{"formula": "potassium cadmium oxide K₂CdO₂", "sg": "No. 60", "xc": "r2SCAN+rVV10", "enthalpy of formation [eV atom⁻¹]": -1.3}
{"formula": "calcium platinum germanide Ca₄PtGe₃", "sg": "No. 44", "xc": "r2SCAN", "rigidity modulus [GPa]": 34, "modulus of elasticity [GPa]": 83}
{"formula": "titanium silicide Ti₃Si₂", "sg": "No. 186", "xc": "LDA", "net magnetic moment μ [μ_B/atom]": 0.0}
{"formula": "iridium germanide IrGe", "sg": "No. 62", "case": "(001) slab", "xc": "r2SCAN", "work function φ [eV]": 4.7}
{"formula": "copper chromium iridium selenide Cu₂Cr₃IrSe₈", "sg": "No. 212", "xc": "r2SCAN", "maximum atomic magnetic moment μ_max [Bohr magnetons]": 2.86, "J_s [T]": 0.33, "abs(P(E_F)) [%]": 8, "energetic preference for ferromagnetism over the lowest-lying alternative ordering [meV per magnetic atom]": 20}
{"formula": "MgCaSiO₄ olivine", "xc": "HSE06's gap, shifted by Allen-Heine-Cardona theory (r2SCAN) and a learned potential's expansion (of a structure that only it relaxed)", "renormalized bandgap at 300 K with phonons from r²SCAN [eV]": 5.67}
{"formula": "aluminum vanadium oxide AlV₂O₄", "sg": "No. 74", "xc": "r2SCAN", "net magnetic moment μ [μ_B/atom]": 0.0}
{"formula": "Ca-Pd-Tl compound CaPdTl₂", "sg": "No. 63", "xc": "r2SCAN", "average volume per atom [Å³ per atom]": 24}